{"compound": "GaAl2BAs4", "space_group": "Pmm2, orthorhombic", "method": "r²SCAN", "formation energy per atom [eV/atom]": -0.31}
{"compound": "24R-SiC", "system": "at 16 GPa", "expt.": "SiC (6H, P63mc) at ambient pressure: hole mass 1 m_e (single overall value)", "method": "r²SCAN", "hole eff. mass (directional harmonic avg.) [m_0]": 0.626}
{"compound": "HfNb3", "space_group": "P2/m, monoclinic", "method": "MACE-MPA-0 (machine-learned potential)", "cell volume per atom [A^3/atom]": 19.2}
{"compound": "Pd5AuSn2", "space_group": "Amm2, orthorhombic", "system": "at 8 GPa", "method": "optB88-vdW", "DOS within ~0.2 eV of E_F [states/eV per atom]": 0.389}
{"compound": "HgZnSe2", "space_group": "R3m", "method": "Stillinger-Weber (force field)", "bulk modulus B [GPa]": 59}
{"compound": "SnSiO4", "space_group": "C2, monoclinic", "system": "at 4 GPa", "method": "r²SCAN+rVV10", "calculated band gap E_g [eV]": 3.37}
{"compound": "zinc-blende GaSb", "space_group": "F-43m", "expt.": "hole mass 0.4 m_e (approximate)", "method": "mBJ", "hole eff. mass (directional harmonic avg.) [m_0]": 0.076}
{"compound": "SnGe3Se4", "space_group": "Pm, monoclinic", "system": "ε_[010] = +0.75%, uniaxial", "method": "HSE06@PBE", "calculated minimum vertical band gap [eV]": 1.265}
{"compound": "CaMgCo2Al8", "space_group": "Cmmm, orthorhombic", "system": "biaxial ε_∥ = -1%, (001) plane", "method": "PBE", "maximum first-shell bond length around cobalt [Å]": 2.543, "lattice strain Δd/d_0 of the (001) planes [%]": 0.935}
{"compound": "WSeTe", "space_group": "P-6m2, hexagonal", "system": "biaxial ε_∥ = +3%, (0001) plane", "method": "PET-OMat-S+D3(BJ) (machine-learned potential)", "cell volume per atom [A^3/atom]": 23.1}
{"compound": "Zr4V4W3Re", "space_group": "C2/m, monoclinic", "method": "PET-OMat-S (machine-learned potential)", "cell volume per atom [A^3/atom]": 17.5}
{"compound": "Pb9TiO11", "space_group": "P4, tetragonal", "system": "biaxial ε_∥ = -2.25%, (001) plane", "method": "PBE+D3(BJ)", "calculated band gap E_g [eV]": 1.69}
{"compound": "Cd2HgS2Se", "space_group": "P3m1", "method": "PET-MAD-S 1.6 (machine-learned potential)", "formation energy per atom [eV/atom]": -0.60}
{"compound": "ScZrCu2", "space_group": "Pm, monoclinic", "method": "PW91", "DOS within ~0.2 eV of E_F [states/eV per atom]": 0.820, "average electron speed at the Fermi level [10⁵ m/s]": 1.968}
{"compound": "Co3Pt2Ni3", "space_group": "Pm", "system": "+3% uniaxial strain along [010]", "method": "PBEsol", "DOS within ~0.2 eV of E_F [states/eV per atom]": 1.208, "spin polarization near E_F [%]": -71.46, "maximum spin magnetic moment on a single atom [μB]": 1.808, "E_strain [meV per atom]": 9.829, "uniaxial stress (tension positive) [GPa]": 8.044}
{"compound": "TaMo3S4Se4", "space_group": "P3m1, trigonal", "system": "biaxial ε_∥ = +2%, (0001) plane", "method": "GFN1-xTB (tight binding)", "remark": "doubtful: it relaxed to a cell whose proportions differ from the given one's by over 8%", "calculated band gap E_g [eV]": 0.00}
{"compound": "Sr2CaMn3O6", "space_group": "Fmmm, orthorhombic", "method": "r²SCAN", "maximum spin magnetic moment on a single atom [μB]": 4.240}
{"compound": "InAlAsSb", "space_group": "P3m1", "system": "+1% uniaxial strain along [11-20], other dimensions held", "method": "PBEsol", "mean distance to the closest neighbouring atom [Å]": 2.615, "shortest Al nearest-neighbour distance [Å]": 2.573, "maximum first-shell bond length around aluminum [Å]": 2.672}
{"compound": "orthorhombic PdGe", "system": "ε_[001] = -0.75%, uniaxial", "method": "PBE", "remark": "doubtful: the k-mesh, or the interpolation on it, may be too coarse", "DOS within ~0.2 eV of E_F [states/eV per atom]": 0.252}
{"compound": "InGaO3", "space_group": "R-3, rhombohedral", "system": "-2.4% uniaxial deformation along [1-100], cell otherwise fixed", "method": "PBE", "average electron effective mass [m_0]": 0.19}
{"compound": "LaPt", "space_group": "Cmcm", "method": "PBE", "DOS within ~0.2 eV of E_F [states/eV per atom]": 0.752, "average electron speed at the Fermi level [10⁵ m/s]": 5.341}
{"compound": "anatase HfO2", "space_group": "I4_1/amd, tetragonal", "expt.": "HfO2 (phase not stated): band gap 5.8 eV", "method": "GW (G0W0 from PBE)", "calculated band gap E_g [eV]": 6.35}
{"compound": "GaAl2Bi3", "space_group": "P3m1, trigonal", "system": "in the GaAl2Sb3 lattice", "method": "PET-MAD-S 1.6 (machine-learned potential)", "Hill shear modulus [GPa]": 24.05, "VRH-averaged elastic modulus E [GPa]": 64.24, "C11 [GPa]": 104.3, "C12 [GPa]": 48.95, "C13 [GPa]": 42.13, "C33 [GPa]": 110.9}
{"compound": "VTa", "space_group": "P-3m1", "method": "PBE+D3(BJ)-ATM+SOC", "formation energy per atom [eV/atom]": 0.36}